Within transition-state theory on HSE06-D3(BJ)//r2SCAN+rVV10, tetrakis(dimethylamido)zirconium adsorbed on a full inhibitor layer of bis(dimethylamino)dimethylsilane (bound by SiMe2(NMe2)2 + H* → SiC4H12N* + C2H7N; 2.1 per nm²), less one molecule per cell, on a-SiO2 (4.1 OH/nm²) (surface cell area 1.45 nm²) (remark: not checked against measurements; one patch of a glass that a learned potential made; the reference layer relaxed to a lower form; the slab has a lower form; with estimated vibrations) is found to have a kB T² d ln k_des/dT for molecular desorption at 250 °C of 0.81 eV, a decadic logarithm of the molecular desorption rate constant in s⁻¹ at 150 °C of 9.3, a decadic logarithm of the molecular desorption rate constant in s⁻¹ at 250 °C of 11.2 and a decadic logarithm of the molecular desorption rate constant in s⁻¹ at 350 °C of 12.4. Within HSE06 on r2SCAN geometries, an In atom (neighbours O at 2.04, 2.04, 2.12 and 2.13 Å; nearest metal Zn at 3.08 Å; 2.44 Å from the defect) at an O vacancy (charge +1; the missing O was bonded to 2 In, 1 Ga and 1 Zn; nearest metals Zn at 2.2 Å, In at 2.2 Å, In at 2.4 Å, Ga at 2.8 Å and Zn at 3.2 Å) in InGaZnO4 (amorphous) (remark: a learned potential made the glass; it may ionize in a larger cell; this form is never the stable one in HSE06) is found to have a site-projected s spin magnetisation (PAW sphere) of 0.012 electrons, a p-orbital spin population in the atom's PAW sphere of 0.007 electrons and a d component of the site-projected spin magnetisation (PAW sphere) of 0.004 electrons. Within GGA-PBEsol, vanadium (V, which isn't a vacancy) on Rh's site in Rh (space group Fm-3m) (remark: this method missed its lab check) is found to have a principal value of the isotropic elastic dipole tensor, P (positive = expansive) of -1.7 eV. Ti at the Σ3 (111)[1-10] symmetric tilt grain boundary in bcc Mo (1.45 solute atoms per nm²) was studied in r²SCAN (remark: this method missed its lab check; the solute's site lies off the boundary plane), where its minimum segregation energy over all sites, relative to the most stable bulk Mo site (negative if bound) equals 0.12 eV.